Sc4Sb3Se (Pmm2); HSE06; mean density of states in a window of roughly ±0.2 eV centred on E_F 0.298 states/eV per atom
Pb3Sn2SeTe4 (I4mm, no. 107), -1.2% uniaxial strain along [100]; PBEsol; atomic volume 31 Å³ per atom
Be2GePbP4 (I-4); HSE06; E_form -0.2 eV atom⁻¹
Cd2Hg3Te5 (I-4m2); HLE16; electron effective mass m* 0.04 mₑ